Calculated properties

hydroxylated α-cristobalite SiO2(101) (single silanols, 4.9 OH/nm²), band of the antisymmetric deformation of CH3 bonded to N (8 modes per cell) at the reacting site after the step Hf-O-H* + SiH(NMe2)3 → Hf-O-SiH(NMe2)2* + HNMe2 (earlier: HfCl4 binds at O-H and loses Cl as HCl, then H2O replaces the grafted group's Cl with OH, releasing HCl (three times)), computational cell 1.6 nm² in area
functional: r2SCAN+rVV10
remark: such values missed their lab check in r2SCAN+rVV10; the product may have lower forms
intensity-weighted ⟨ν̃_harm⟩: 1493 cm-1
vibrational wavenumber in the harmonic approximation with hydrogen exchanged for deuterium: 1071 cm-1